First-principles data

Li4CdO3 (R-3m) by r2SCAN + spin-orbit coupling → spin splitting of the valence band 0.00 meV, VB spin-splitting coefficient α 0.00 eV Å, CB spin splitting 0.00 meV, spin-splitting parameter α of the conduction band 0.00 eV Å
ordered Hf0.5Zr1.5SnN (P3m1) by r2SCAN → average QTAIM atomic volume of Hf 14.0 Å^3, average QTAIM atomic volume of Zr 14.6 Å^3, average QTAIM atomic volume of Sn 27.1 Å^3, average QTAIM atomic volume of N 12.5 Å^3
Ti2CrPt (P4/mmm) by r2SCAN → average QTAIM atomic volume of Ti 10.2 Å^3, average QTAIM atomic volume of Cr 16.2 Å^3, average QTAIM atomic volume of Pt 22.3 Å^3
Rb2OsCl6 (I4/mmm) by r2SCAN+rVV10 → effective mass of electrons 16.00 mₑ
Bi3ScO7 (C2221) by GW (G₀W₀@HSE06) → theoretical E_gap 0.26 eV
Tl3UGe2Se6 (C2/m) by r2SCAN+rVV10 shifted to the HSE06 gap → long-wavelength index of refraction 3.45, clamped-ion dielectric permittivity ε(∞) 11.9, index of refraction n for 589 nm light 4.12, birefringence in the long-wavelength limit 0.087, double refraction for 589 nm light 0.316, direct absorption onset at α = 1 μm⁻¹ 1.65 eV
Fr2NaSbBr6 (Fm-3m) by r2SCAN+rVV10 → effective mass of electrons 0.46 mₑ
RbAsSeO6 (P312) by r2SCAN → ΔHf -1.17 eV per atom